## AgCuIn2 (space group P4mm)
rev-vdW-DF2 results
E_form: 0.08 eV atom⁻¹